Calculated properties

Within transition-state theory with Eckart tunneling on PBE0-D3(BJ)//ωB97X-D3(BJ), the gas-phase proton-transfer reaction Hf(OH)I3 + H2O → Hf(OH)2I2 + HI (remark: the same calculation in ωB97M-V missed its lab check on rates) is found to have a log10 of the high-pressure-limit rate constant (cm³ molecule⁻¹ s⁻¹) at 100 °C of -16.3, a log10 of the high-pressure-limit rate constant (cm³ molecule⁻¹ s⁻¹) at 200 °C of -15.5, a log10 of the high-pressure-limit rate constant (cm³ molecule⁻¹ s⁻¹) at 300 °C of -15.0 and a log10 of the high-pressure-limit rate constant (cm³ molecule⁻¹ s⁻¹) at 400 °C of -14.6. MoO2I2(g) + HN(CH3)2(g) → MoO2(N(CH3)2)I(g) + HI(g) was studied in transition-state theory with Eckart tunneling on PW6B95-D3(BJ)//ωB97X-D3(BJ) (remark: the same calculation in ωB97M-V missed its lab check on rates), where its log10 of the high-pressure-limit rate constant (cm³ molecule⁻¹ s⁻¹) at 100 °C equals -19.9, its log10 of the high-pressure-limit rate constant (cm³ molecule⁻¹ s⁻¹) at 200 °C equals -18.7, its log10 of the high-pressure-limit rate constant (cm³ molecule⁻¹ s⁻¹) at 300 °C equals -17.9 and its log10 of the high-pressure-limit rate constant (cm³ molecule⁻¹ s⁻¹) at 400 °C equals -17.4. the gas-phase proton-transfer reaction GaF2I + HI → GaFI2 + HF was studied in transition-state theory with Eckart tunneling on CCSD(T)//ωB97X-D3(BJ) (remark: the same calculation in ωB97M-V missed its lab check on rates; overstated, as the saddle lies below the reactants; its basis overbinds saddles with such heavy atoms, so the barrier is probably too low), where its log10 of the high-pressure-limit rate constant (cm³ molecule⁻¹ s⁻¹) at 100 °C equals -11.5, its log10 of the high-pressure-limit rate constant (cm³ molecule⁻¹ s⁻¹) at 200 °C equals -11.8, its log10 of the high-pressure-limit rate constant (cm³ molecule⁻¹ s⁻¹) at 300 °C equals -12.0 and its log10 of the high-pressure-limit rate constant (cm³ molecule⁻¹ s⁻¹) at 400 °C equals -12.1. the SiH3N(CH2)(CH3) + NH3 abstraction channel of the gas-phase SiH3N(CH3)2 + NH2 reaction was studied in transition-state theory with Eckart tunneling on PBE0-D3(BJ)//ωB97X-D3(BJ), where its log10 of the high-pressure-limit rate constant (cm³ molecule⁻¹ s⁻¹) at 100 °C equals -13.0, its log10 of the high-pressure-limit rate constant (cm³ molecule⁻¹ s⁻¹) at 200 °C equals -13.0, its log10 of the high-pressure-limit rate constant (cm³ molecule⁻¹ s⁻¹) at 300 °C equals -13.0 and its log10 of the high-pressure-limit rate constant (cm³ molecule⁻¹ s⁻¹) at 400 °C equals -12.9. Within transition-state theory with Eckart tunneling on ωB97M-V//ωB97X-D3(BJ), the exchange reaction MoOF4(g) + SiCl4(g) → MoOClF3(g) + SiCl3F(g) (remark: not checked against measurements; part of the path wasn't followed, so the barrier may be higher) is found to have a log10 of the high-pressure-limit rate constant (cm³ molecule⁻¹ s⁻¹) at 100 °C of -25.0, a log10 of the high-pressure-limit rate constant (cm³ molecule⁻¹ s⁻¹) at 200 °C of -22.9, a log10 of the high-pressure-limit rate constant (cm³ molecule⁻¹ s⁻¹) at 300 °C of -21.4 and a log10 of the high-pressure-limit rate constant (cm³ molecule⁻¹ s⁻¹) at 400 °C of -20.4. Within transition-state theory with Eckart tunneling on ωB97M-V//ωB97X-D3(BJ), the gas-phase protolysis MoH2Cp2 + HN(CH3)2 → MoH(N(CH3)2)Cp2 + H2 (remark: this method missed its lab check on rates) is found to have a log10 of the high-pressure-limit rate constant (cm³ molecule⁻¹ s⁻¹) at 100 °C of -53.7, a log10 of the high-pressure-limit rate constant (cm³ molecule⁻¹ s⁻¹) at 200 °C of -45.5, a log10 of the high-pressure-limit rate constant (cm³ molecule⁻¹ s⁻¹) at 300 °C of -40.1 and a log10 of the high-pressure-limit rate constant (cm³ molecule⁻¹ s⁻¹) at 400 °C of -36.3. Within transition-state theory with Eckart tunneling on PW6B95-D3(BJ)//ωB97X-D3(BJ), the exchange reaction GeCl(CH3)3(g) + Al(CH3)3(g) → Ge(CH3)4(g) + Al(CH3)2Cl(g) (remark: not checked against measurements) is found to have a log10 of the high-pressure-limit rate constant (cm³ molecule⁻¹ s⁻¹) at 100 °C of -23.4, a log10 of the high-pressure-limit rate constant (cm³ molecule⁻¹ s⁻¹) at 200 °C of -21.7, a log10 of the high-pressure-limit rate constant (cm³ molecule⁻¹ s⁻¹) at 300 °C of -20.5 and a log10 of the high-pressure-limit rate constant (cm³ molecule⁻¹ s⁻¹) at 400 °C of -19.6. the gas-phase protolysis Nb(OH)Cl4 + H2O → Nb(OH)2Cl3 + HCl was studied in transition-state theory with Eckart tunneling on CCSD(T)//ωB97X-D3(BJ) (remark: the same calculation in ωB97M-V missed its lab check on rates; its basis overbinds saddles with such heavy atoms, so the barrier is probably too low), where its log10 of the high-pressure-limit rate constant (cm³ molecule⁻¹ s⁻¹) at 100 °C equals -15.3, its log10 of the high-pressure-limit rate constant (cm³ molecule⁻¹ s⁻¹) at 200 °C equals -15.0, its log10 of the high-pressure-limit rate constant (cm³ molecule⁻¹ s⁻¹) at 300 °C equals -14.7 and its log10 of the high-pressure-limit rate constant (cm³ molecule⁻¹ s⁻¹) at 400 °C equals -14.5. the gas-phase protolysis TiCpCl2F + HF → TiCpClF2 + HCl was studied in transition-state theory with Eckart tunneling on PW6B95-D3(BJ)//ωB97X-D3(BJ) (remark: the same calculation in ωB97M-V missed its lab check on rates), where its log10 of the high-pressure-limit rate constant (cm³ molecule⁻¹ s⁻¹) at 100 °C equals -17.8, its log10 of the high-pressure-limit rate constant (cm³ molecule⁻¹ s⁻¹) at 200 °C equals -16.9, its log10 of the high-pressure-limit rate constant (cm³ molecule⁻¹ s⁻¹) at 300 °C equals -16.3 and its log10 of the high-pressure-limit rate constant (cm³ molecule⁻¹ s⁻¹) at 400 °C equals -15.9. Within transition-state theory with Eckart tunneling on ωB97M-V//ωB97X-D3(BJ), the gas-phase reaction Ru(C2H5)Cp(CO)2 + SiH(OSiH3)3 → RuH(C2H5)(CO)2 + Si(OSiH3)3(cyclo[CHCHCHCHCH]) (second reactant: a molecular model of a hydride; surface modeled: silica) (remark: not checked against measurements) is found to have a log10 of the high-pressure-limit rate constant (cm³ molecule⁻¹ s⁻¹) at 100 °C of -42.8, a log10 of the high-pressure-limit rate constant (cm³ molecule⁻¹ s⁻¹) at 200 °C of -37.4, a log10 of the high-pressure-limit rate constant (cm³ molecule⁻¹ s⁻¹) at 300 °C of -33.8 and a log10 of the high-pressure-limit rate constant (cm³ molecule⁻¹ s⁻¹) at 400 °C of -31.2. Within transition-state theory with Eckart tunneling on PW6B95-D3(BJ)//ωB97X-D3(BJ), the reaction SnCl2(g) + Si2Cl6(g) → Sn(SiCl3)Cl(g) + SiCl4(g) (remark: not checked against measurements) is found to have a log10 of the high-pressure-limit rate constant (cm³ molecule⁻¹ s⁻¹) at 100 °C of -31.2, a log10 of the high-pressure-limit rate constant (cm³ molecule⁻¹ s⁻¹) at 200 °C of -27.9, a log10 of the high-pressure-limit rate constant (cm³ molecule⁻¹ s⁻¹) at 300 °C of -25.7 and a log10 of the high-pressure-limit rate constant (cm³ molecule⁻¹ s⁻¹) at 400 °C of -24.2.